Calculations on the reactant complex of the gas-phase reaction Hf(MeCp)2(CH3)2 + HOSiH2OSiH2OH → Hf(OSiH2OSiH2OH)(MeCp)(CH3)2 + MeCpH (singlet; second reactant: a molecular model of a pair of neighbouring silanols; surface modeled: silica; MeCpH: 1-methylcyclopentadiene) with ωB97X-D3(BJ) yield an entropy at 298 K and 1 bar relative to the separated reactants of -180.4 J/(mol K) and a total Hirshfeld charge on the first reactant's atoms of 0.09 e.
Calculations on an intermediate structure along the reaction coordinate for gas-phase BH3 addition to RuOF4 yielding RuH(BH2O)F4 (singlet spin state, old bonds retained alongside the new) with ωB97X-D3(BJ) (remark: spin-contaminated) yield an entropy at 298 K and 1 bar relative to the separated reactants of -138.1 J/(mol K), a Ru-B distance (additional bond between the two reactants) of 2.49 Å, a Ru-B Mayer bond order (additional bond between the two reactants) of 0.19, a total Hirshfeld charge on the first reactant's atoms of -0.13 e and a magnitude of the net spin population on the first reactant's atoms of 0.01.
Calculations on the reactant complex of the gas-phase ligand exchange Nb(CH3)3Cl2 + AlH3 → NbH(CH3)2Cl2 + AlH2(CH3) (singlet) with ωB97X-D3(BJ) yield an entropy at 298 K and 1 bar relative to the separated reactants of -158.9 J/(mol K), a Nb-Al distance (additional bond between the two reactants) of 3.10 Å, a Nb-Al Mayer bond order (additional bond between the two reactants) of 0.24, a Cl-Al distance (additional bond between the two reactants) of 2.22 Å, a Cl-Al Mayer bond order (additional bond between the two reactants) of 0.70 and a total Hirshfeld charge on the first reactant's atoms of 0.10 e.
With ωB97X-D3(BJ), we obtain for the reactant complex of the gas-phase oxidative addition Pt(CH3)2(cod) + HCl → PtH(CH3)2(cod)Cl (singlet; cod: 1,5-cyclooctadiene) an entropy at 298 K and 1 bar relative to the separated reactants of -125.1 J/(mol K) and a total Hirshfeld charge on the first reactant's atoms of 0.07 e.
With ωB97X-D3(BJ), we obtain for the reactant complex of the gas-phase reaction Si(CH3)2(N(CH3)2)2 + cyclo[OSiH2OSiH2OSiH2] → Si(CH3)2(N(CH3)2)(OSiH2OSiH2OSiH2N(CH3)2) (singlet; second reactant: a molecular model of a siloxane ring of three Si; surface modeled: silica) an entropy at 298 K and 1 bar relative to the separated reactants of -202.7 J/(mol K) and a total Hirshfeld charge on the first reactant's atoms of 0.24 e.
With ωB97X-D3(BJ), we obtain for an intermediate in the gas-phase ligand-exchange reaction TaBr5 + AlH(CH3)2 → TaHBr4 + Al(CH3)2Br (singlet spin state, old bonds retained alongside the new) an entropy at 298 K and 1 bar relative to the separated reactants of -173.5 J/(mol K), a Ta-Al distance (additional bond between the two reactants) of 3.14 Å, a Ta-Al Mayer bond order (additional bond between the two reactants) of 0.16 and a total Hirshfeld charge on the first reactant's atoms of 0.05 e.
With ωB97X-D3(BJ), we obtain for the product complex of the gas-phase protolysis Cu(Me-amd) + HI → CuI + HMe-amd (singlet; HMe-amd: N,N'-dimethylacetamidine, Me-amd: N,N'-dimethylacetamidinate) an entropy at 298 K and 1 bar relative to the separated reactants of -151.7 J/(mol K) and a total Hirshfeld charge on the first reactant's atoms of 0.32 e.
Calculations on the Al(CH3)2Cl···HN(CH3)2 reactant complex on the gas-phase protonolysis pathway to Al(N(CH3)2)(CH3)2 + HCl (singlet state) with ωB97X-D3(BJ) yield an entropy at 298 K and 1 bar relative to the separated reactants of -176.7 J/(mol K) and a total Hirshfeld charge on the first reactant's atoms of -0.34 e.